DFT (r2SCAN) gives orthorhombic Cu4S4Sn (Pnma) an average volume of copper atoms by Bader partitioning of 13.2 Å^3, an average volume of tin atoms by Bader partitioning of 19.7 Å^3 and an average volume of sulfur atoms by Bader partitioning of 23.0 Å^3.